Na$_2$PdC$_2$ (P-3m1, No. 164), phosphorus substituting for carbon (PC), substituted fraction x = 1/12 by MACE-MPA-0+D3(BJ) (machine-learned potential) → substitution energy 0.4 eV
AlN (F-43m), In substituting for Al, 1 in 27 by LAK (remark: doubtful: it includes the strain energy of another functional's geometry) → substitution energy 3.6 eV
Pb$_5$SSe$_4$ (C2/m, No. 12), antimony substituting for lead (SbPb) (site 1 of 3), substituted fraction x = 1/15 by DFT-r2SCAN → substitution energy 1.8 eV
chalcopyrite-type zinc tin antimonide, indium substituting for tin (InSn), substituted fraction x = 1/8 by optB88-vdW (remark: doubtful: it includes the strain energy of another functional's geometry) → substitution energy 0.0 eV
AlB2-type yttrium disilicide, indium substituting for silicon (InSi), substituted fraction x = 1/16 by PET-MAD-S 1.6 (machine-learned potential) → substitution energy 0.7 eV
Hf$_5$Zr (P-6m2, No. 187), tungsten substituting for hafnium (WHf) (site 2 of 3), substituted fraction x = 1/20 by DFT-PBEsol → substitution energy 1.4 eV
GeSi$_{11}$ (P1, No. 1), boron substituting for silicon (BSi) (site 4 of 6), substituted fraction x = 1/33 by DFT-PBE → substitution energy 0.8 eV
GaAlN$_2$ (Cm, No. 8), germanium substituting for gallium (GeGa) (site 1 of 2), substituted fraction x = 1/8 by SevenNet-l3i5 (machine-learned potential) → substitution energy 1.6 eV
GeSi2N4 (R3m), C substituting for N (site 3 of 4), 1 in 16 by MACE-MPA-0 (machine-learned potential) → substitution energy 2.6 eV
Hf5C2N3 (C2/m), O substituting for C, 1 in 6 by SevenNet-l3i5 (machine-learned potential) → substitution energy -2.7 eV
NbSSe (P-6m2, No. 187), bismuth substituting for niobium (BiNb) (next to 6 S), substituted fraction x = 1/8 by rVV10 (remark: doubtful: it includes the strain energy of another functional's geometry) → substitution energy 3.8 eV
In$_7$As$_4$Sb$_3$ (P1, No. 1), cadmium substituting for indium (CdIn) (site 2 of 4), substituted fraction x = 1/14 by AM05 (remark: doubtful: it includes the strain energy of another functional's geometry) → substitution energy 0.8 eV
InGa$_2$Al$_3$P$_6$ (Cm, No. 8), tin substituting for gallium (SnGa), substituted fraction x = 1/6 by DFT-r2SCAN (remark: doubtful) → substitution energy 2.0 eV
GeSiS$_4$ (I-4, No. 82), boron substituting for silicon (BSi), substituted fraction x = 1/5 by DFT-PBE → substitution energy 2.1 eV
Ti$_4$NbRu$_5$ (P4/m, No. 83), tantalum substituting for titanium (TaTi), substituted fraction x = 1/12 by DFT-PBE (remark: doubtful: it includes the strain energy of another functional's geometry) → substitution energy 0.8 eV
InGaN$_2$ (P3m1, No. 156), boron substituting for gallium (BGa), substituted fraction x = 1/9 by DFT-PBE → substitution energy 1.3 eV
MgZn$_2$O$_3$ (Cm, No. 8), copper substituting for magnesium (CuMg) (site 1 of 2), substituted fraction x = 1/6 by DFT-r2SCAN (remark: doubtful: it includes the strain energy of another functional's geometry) → substitution energy 5.1 eV
tritin tetranitride (Sn$_3$N$_4$) (P31c, No. 159), carbon substituting for nitrogen (CN) (site 4 of 4), substituted fraction x = 1/16 by PBEsol+D3 (remark: doubtful: it includes the strain energy of another functional's geometry) → substitution energy 3.3 eV
TaNbMoP$_3$ (R3, No. 146), tellurium substituting for phosphorus (TeP), substituted fraction x = 1/12 by PET-OMat-S (machine-learned potential) → substitution energy 2.6 eV
NbWS3Te (P3m1), Ga substituting for Nb, 1 in 4 by PBE+D3(BJ) → substitution energy 2.1 eV
SnSi$_3$Ge$_4$ (Pmm2, No. 25), carbon substituting for germanium (CGe) (next to 2 Si and 2 Sn), substituted fraction x = 1/16 by DFT-PBEsol → substitution energy 1.4 eV
SnGe$_6$Si (P3m1, No. 156), gallium substituting for tin (GaSn), substituted fraction x = 1/4 by PET-OMAD-S (machine-learned potential) → substitution energy -0.2 eV
CdZn2S2Te (P3m1), P substituting for S (site 1 of 4), 1 in 12 by DFT-PBEsol → substitution energy 1.5 eV
LaFeSi (P4/nmm, No. 129), manganese substituting for iron (MnFe), substituted fraction x = 1/8 by DFT-PBEsol → substitution energy 0.5 eV
NbWS$_2$Se$_2$ (P3m1, No. 156), antimony substituting for niobium (SbNb), substituted fraction x = 1/4 by DFT (LDA) (remark: doubtful: it includes the strain energy of another functional's geometry) → substitution energy 4.6 eV
Ge$_3$Si (P3m1, No. 156), phosphorus substituting for silicon (PSi) (site 2 of 2), substituted fraction x = 1/8 by MACE-MPA-0 (machine-learned potential) → substitution energy 0.0 eV
Bi$_4$S$_3$Te$_3$, phosphorus substituting for sulfur (PS) (3-fold site) in a sheet, substituted fraction x = 1/6 by DFT (LDA) (remark: doubtful: it includes the strain energy of another functional's geometry) → substitution energy 2.0 eV
chalcopyrite copper indium selenide, cadmium substituting for indium (CdIn), substituted fraction x = 1/8 by PET-MAD-S 1.6 (machine-learned potential) → substitution energy 0.2 eV
In$_2$NSb (P-4m2, No. 115), arsenic substituting for nitrogen (AsN), substituted fraction x = 1/8 by optB88-vdW (remark: doubtful: it includes the strain energy of another functional's geometry) → substitution energy -1.2 eV
Li$_2$PbGeS$_4$ (I-42m, No. 121), aluminum substituting for germanium (AlGe), substituted fraction x = 1/4 by DFT-r2SCAN → substitution energy -0.7 eV
IrO2 (P42/mnm), Ta substituting for Ir, 1 in 8 by vdW-DF-C09 (remark: doubtful: it includes the strain energy of another functional's geometry) → substitution energy -5.9 eV
LiMoC$_2$ (R-3m, No. 166), bismuth substituting for molybdenum (BiMo), substituted fraction x = 1/7 by DFT-r2SCAN (remark: doubtful) → substitution energy 6.9 eV